{"formula": "bare W(110)", "case": "reaction MoO2(acac)2 → MoO(acac)2* + O* (MoO2(acac)2 = bis(acetylacetonato)dioxomolybdenum) at a full inhibitor layer of acetic acid (bound by AcOH → C2H3O2* + ½ H2; 7.4 per nm²), less one molecule per cell,, 1.48 nm² cell", "xc": "rev-vdW-DF2//r2SCAN+rVV10", "remark": "not checked against measurements; from a constrained structure, not a true saddle; its electronic state is in doubt; the inhibitors move aside, over an unknown barrier", "transition-state energy (relative to the separated reactants) [eV]": 1.17, "activation barrier (from the adsorbed state) [eV]": 1.80, "shift of the transition-state energy by the inhibitor (inhibited less uninhibited surface, each at its best site) [eV]": 6.67}
{"formula": "dried a-SiO2 substrate with strained Si exposed at the surface and free OH at 1.4 groups/nm²", "case": "reaction [C4H9S]* + Ru(tmm)(CO)3 → [C4H9S]Ru(tmm)(CO)2* + CO (Ru(tmm)(CO)3 = tricarbonyl(trimethylenemethane)ruthenium) at a full inhibitor layer of butanethiol (bound by BuSH → C4H9S* + H*; 0.7 per nm²), 1.45 nm² cell", "xc": "optB88-vdW//r2SCAN+rVV10", "remark": "not checked against measurements; an unconfirmed saddle; one patch of a glass that a learned potential made; the slab has a lower form", "transition-state energy (relative to the separated reactants) [eV]": 0.90}
{"formula": "bare TiN(100)", "case": "reaction MoO2Cl2 → MoO2Cl2* (between the inhibitors) at a full inhibitor layer of butanoic acid (bound by nPrCOOH → C4H7O2* + ½ H2; 5.6 per nm²), less one molecule per cell,, 1.78 nm² cell", "xc": "rev-vdW-DF2//r2SCAN+rVV10", "remark": "not checked against measurements; the top may be a constrained point on the way into the layer", "transition-state energy (relative to the separated reactants) [eV]": -0.37}
{"formula": "amorphous HfO2 surface bearing 6.7 OH groups per nm²", "case": "reaction O-[C3H9Si]* + ZnEt2 → O-ZnEt* + [C3H9Si]Et (ZnEt2 = diethylzinc) at a full inhibitor layer of (dimethylamino)trimethylsilane (bound by SiMe3(NMe2) + H* → SiC3H9* + C2H7N; 2.5 per nm²), less one molecule per cell,, 1.19 nm² cell", "xc": "ωB97M-V//r2SCAN+rVV10", "remark": "not checked against measurements; one patch of a glass that a learned potential made", "transition-state energy (relative to the separated reactants) [eV]": 1.08, "activation barrier (from the adsorbed state) [eV]": 2.12, "reaction energy (from the separated reactants to the adsorbed products) [eV]": -0.29, "reaction energy (from the separated reactants to the separated products) [eV]": 0.13}
{"formula": "clean (111) facet of Cu", "case": "reaction Ru(EtCp)(dmpd) → C14H19Ru* + H* (by C-H scission; Ru(EtCp)(dmpd) = (2,4-dimethylpentadienyl)(ethylcyclopentadienyl)ruthenium) at a full inhibitor layer of aniline (bound by aniline → C6H6N* + ½ H2; 5.4 per nm²), less one molecule per cell,, 1.48 nm² cell", "xc": "optB88-vdW//r2SCAN+rVV10", "remark": "not checked against measurements; a structure isn't fully relaxed; a surface atom is drawn up, over an unknown barrier; from a constrained structure, not a true saddle", "transition-state energy (relative to the separated reactants) [eV]": 2.30, "activation barrier (from the adsorbed state) [eV]": 3.11, "shift of the transition-state energy by the inhibitor (inhibited less uninhibited surface, each at its best site) [eV]": 2.11}
{"formula": "clean (0001) facet of Ru", "case": "reaction Ru(tmm)(CO)3 → C7H5O3Ru* + H* (by C-H scission; Ru(tmm)(CO)3 = tricarbonyl(trimethylenemethane)ruthenium) at a full inhibitor layer of (dimethylamino)dimethyl(octyl)silane (bound by SiMe2(nOct)(NMe2) → SiC12H28N* + ½ H2; 1.9 per nm²), less one molecule per cell,, 1.57 nm² cell", "xc": "optB88-vdW//r2SCAN+rVV10", "remark": "not checked against measurements; the reference layer relaxed to a lower form; the top may be a constrained point on the way into the layer", "transition-state energy (relative to the separated reactants) [eV]": -0.60, "shift of the transition-state energy by the inhibitor (inhibited less uninhibited surface, each at its best site) [eV]": 2.13}